Calculated properties

Calculations on the initial uptake of (1,3-cyclohexadiene)(p-cymene)ruthenium after the inhibitor acetylacetone (enol) (100 Pa; a full layer wherever it stays) on bare Ru(0001) vs. methylated amorphous SiO2 standing in for SiOCH, σ(Si-CH3) = 2.8 nm⁻², σ(OH) = 1.4 nm⁻² (P_prec = 10 Pa) with transition-state theory on r2SCAN+rVV10 (no better than guessing on published processes) (remark: this method missed its lab check on sticking probabilities; first steps on ideal surfaces, not a film's selectivity; one patch of a glass that a learned potential made; the limits are for a further step that takes 1 s or no time; the slab may have a lower form; this approach missed its lab check on selectivity; uptake on Ru(0001) is rough; uptake on SiOCH may be too low) yield a lower limit of log10 of the uptake rate on Ru(0001) over that on SiOCH (150 °C) of -7.9, a lower limit of log10 of the uptake rate on Ru(0001) over that on SiOCH (250 °C) of -6.3, a lower limit of log10 of the uptake rate on Ru(0001) over that on SiOCH (350 °C) of -5.2, a upper limit of log10 of the uptake rate on Ru(0001) over that on SiOCH (150 °C) of -2.6, a upper limit of log10 of the uptake rate on Ru(0001) over that on SiOCH (250 °C) of 0.5 and a upper limit of log10 of the uptake rate on Ru(0001) over that on SiOCH (350 °C) of 2.6.
With HSE06-D3//r2SCAN+rVV10, we obtain for SiMe3F adsorbed on Si(100)-(2×1), with one H on each dimer atom (adsorbed as the whole molecule, 0.85 per square nanometre) (remark: not checked against measurements) an adsorption energy (negative if bound) of -0.43 eV.
Calculations on the gas-phase dissociative ionization e⁻ + AcOnBu → CH3CH2CH2CH2O⁺ (rearranged) + CH3CO + 2 e⁻ (parent molecule: butyl acetate) with PBE0-D3(BJ)//ωB97X-D3(BJ) yield a thermochemical threshold energy at 0 K of 10.22 eV.
Calculations on a substitutional C impurity at the Dy site in cubic dysprosia (24d site, 6-fold O coordination, mean distance 2.28 Å) with r2SCAN with HSE06 band edges (remark: a charge may not be stable; the host's gap may be too narrow; this method missed its lab check; 4f levels left out) yield a transition level above valence band (-1/-2) of 5.03 eV, a transition level below conduction band (-1/-2) of 0.43 eV, a transition level above valence band (-2/-3) of 5.07 eV and a transition level below conduction band (-2/-3) of 0.38 eV.